{"compound": "rhombohedral Mg₇Sc₆", "space_group": "R-3m", "method": "r²SCAN", "Im ε_inter at ħω = 3 eV": 7.7, "Im ε_inter at ħω = 5 eV": 6.5}